triclinic CuI3 (P-1, no. 2), neutral interstitial O atom, 32-atom supercell, Cu-rich conditions by SCAN+rVV10 (remark: doubtful: it includes the strain energy of another functional's geometry) -> formation energy E_f -0.06 eV